According to PET-MAD-S 1.6 (machine-learned potential), W2O5 (C2/c) (-3% biaxial strain in the (001) plane) has an elastic strain energy of 22.41 meV/atom and a half-trace of the in-plane stress tensor (compression negative) of -9.051 GPa. At the PET-MAD-S 1.6 (machine-learned potential) level, titanium rhodium zinc germanide (TiRh4Zn2Ge) (P4/mmm, No. 123) ((001)-plane biaxial strain: -2%) shows an elastic strain energy of 6.292 meV/atom and a half-trace of the in-plane stress tensor (compression negative) of -3.289 GPa. According to Stillinger-Weber (force field), Hg3SeTe2 (I-4m2) (+3.6% shear strain between [100] and [001]) has an elastic strain energy of 2.430 meV/atom and a shear component of the stress tensor of 0.675 GPa. According to PET-OMat-S (machine-learned potential), the Ir-Ni compound Ir8Ni3 (C2/m, No. 12) (+1.5% [001] uniaxial strain) has an elastic strain energy of 2.811 meV/atom and an applied uniaxial stress (σ > 0 for tension) of 4.401 GPa.